Calculated properties

orthorhombic Ir5PtW2 in Amm2, neutral tungsten vacancy defect (site 1 of 2), simulation box of 32 atoms
functional: r2SCAN meta-GGA
average outward relaxation of the first-neighbor shell around the defect: 0.002 Å
largest host-atom relaxation distance: 0.045 Å

tetragonal Al5NbNi4 in P4/mmm
functional: DFT (PBEsol)
ΔEf: -0.6 eV per atom

cubic GaIrTiZn (1 1 0) surface in F-43m, 6.5 Å slab
functional: HISS+SOC
remark: doubtful
electron work function: 4.4 eV

monoclinic CuSbSe3Sn (1 1 0) surface in P21/m, 10.7 Å slab
functional: HSE06 hybrid DFT
electron affinity (EA): 3.8 eV

tetragonal PdRh4Ti5 (1 1 0) surface in P4/mmm, 8.2 Å slab
functional: HSE06 hybrid DFT
DOS within ~0.2 eV of EF: 0.567 states/eV per atom

orthorhombic NiPtZr2 in Pmn21
functional: r2SCAN meta-GGA
atomic volume: 18 Å³/atom

tetragonal Mo5Nb4Ta (1 1 0) surface in P4/mmm, 9.0 Å slab
functional: HISS
theoretical electronic band gap: 0.0 eV

cubic BRh6Sc2 in Fm-3m, neutral scandium vacancy defect, 36-atom supercell, referenced to the pure elements
functional: r2SCAN meta-GGA
defect formation enthalpy ΔHf: 5.7 eV

Pd2Ga2Al, (10-10) film, about 11 Å thick (on the ordered crystal's own axes)
functional: r2SCAN meta-GGA
DOS within ~0.2 eV of EF: 0.367 states/eV per atom

rhombohedral Al7In6 (10-11) surface in R-3m, 4.8 Å slab
functional: HISS
theoretical electronic band gap: 0.0 eV

orthorhombic C3Hf2NV2 in Pmmm, neutral vanadium vacancy defect (next to 4 C and 2 N), simulation box of 32 atoms
functional: MS1
DOS within ~0.4 eV of EF: 0.433 states/eV per atom

monoclinic AtBa2N2 (0 1 0) surface in C2/c, 6.6 Å slab
functional: r2SCAN meta-GGA
γ_surf: 0.4 J/m²

rhombohedral Co4Pd in R-3m
functional: DFT (PBEsol)
transverse elastic wave velocity in the polycrystal: 3.284 km/s
ΘD (elastic): 484.6 K

cubic NTi3Zn3 in Fd-3m, vanadium on the titanium site, 1 out of 12
functional: HSE06 hybrid DFT
DOS within ~0.4 eV of EF: 0.460 states/eV per atom

Sc2RuBi in P4/mmm
functional: OFR2
remark: doubtful
DOS within ~0.2 eV of EF: 0.266 states/eV per atom
Fermi velocity averaged over the Fermi surface: 7.174 10⁵ m/s

CsNa2Bi in P-3m1
functional: PET-OMAD-S (machine-learned potential)
ΔEf: -0.4 eV per atom

LaN2 in I4/mmm, neutral La interstitial, 24-atom cell, La-rich
functional: MS0
defect formation enthalpy ΔHf: 4.6 eV

Sc2CuGa3 in P3m1, (11-20) surface, 4.2 Å film
functional: DFT (PBEsol)
γ_surf: 1.6 J/m²

NbV2Ga2 in P4/mbm
functional: vdW-DF-cx
DOS within ~0.4 eV of EF: 0.611 states/eV per atom

rhombohedral BiSiTe3 in R-3
functional: r2SCAN meta-GGA
remark: doubtful: it includes the strain energy of another functional's geometry
ΔEf: -0.2 eV per atom

orthorhombic AsBeGeP in I212121
functional: DFT (PBEsol)
theoretical maximum bandgap in the neighbourhood of the Fermi energy: 0.577 eV
theoretical gap between the highest occupied and lowest unoccupied levels: 0.577 eV

orthorhombic O3SiZn (0 1 0) surface in Pnc2, 14.4 Å slab
functional: DFT (PBEsol)
γ_surf: 1.0 J/m²

Sc4AuZn3 in P4/mmm, Li substituting for Zn (site 3 of 3), 1 in 12
functional: HSE06 hybrid DFT
energy of substitution: 0.9 eV

Rb4PtP2 in C2/m
functional: DFT (PBEsol)
atomic volume: 37 Å³/atom